Calculated properties

crystal & symmetry & functional & result \\
\hline
Rb2SrMgBr6 & P21/c & r²SCAN + SOC & valence-band spin splitting 0.00 meV; VB spin-splitting coefficient α 0.00 eV Å; conduction-band spin splitting Δ_c 0.00 meV; coefficient α of the linear-in-k spin splitting in the conduction band 0.00 eV Å \\
tetragonal IrRu₄V₅ & #123 & r2SCAN meta-GGA & μ_Ir -0.10 μB \\
tetragonal Ga₃Pt₄ZrLa₂ & #115 & r2SCAN meta-GGA & real relative permittivity (n² − k²) at 633 nm 0.06; absorptive part ε_2 of the complex permittivity for 633 nm light 14 \\
KCu2TcCl8 & P-1 & r²SCAN+rVV10 & m*_DOS (electrons) 6.6 mₑ; effective density of states in the conduction band at 300 K 4.2e+20 cm⁻³; ΔE to next CB (same spin) 0.73 eV; hole eff. mass 7.8 mₑ; valence-band density-of-states effective mass 7.7 mₑ; N_V (300 K) 5.3e+20 cm⁻³ \\
tetragonal IrRu₂ZrB & #123 & r2SCAN meta-GGA & maximum ρλ over the transport axes 20.4 ×10⁻¹⁶ Ω m² \\
tetragonal Ga₂Cu₅Mg & #123 & r2SCAN meta-GGA & plasma frequency 7.91 eV; r.m.s. Fermi speed 11.5 ×10⁵ m/s; bulk resistivity × electron mean free path 9.18 ×10⁻¹⁶ Ω m²; plasma frequency along the direction where it is lowest 7.25 eV; max. plasma freq. 8.22 eV; resistivity–mean free path product along the best axis 8.47 ×10⁻¹⁶ Ω m² \\
tetragonal Mn₅Cr₄V & #123 & r2SCAN meta-GGA & small-sphere absorption in water over the 400–700 nm range 12 μm²/μm³; small-sphere absorption in water over the 700–1350 nm range 8.3 μm²/μm³ \\
Mn3Pd12In & P4/mmm & r2SCAN meta-GGA & logarithmic volume derivative of the magnetic moment 0.29; modulus of hydrostatic compression 161 GPa \\